DFT results

PBEsol run on scandium(III) selenide (Sc₂Se₃) (space group C2/m) (remark: doubtful) finished: mean electronic relative permittivity = 10.59, mean lattice thermal conductivity at 300 K = 4.473 W/(m K), mean lattice thermal conductivity at 300 K with a single isotope of each element = 4.547 W/(m K), long-wavelength refractive index (mean over directions) = 3.254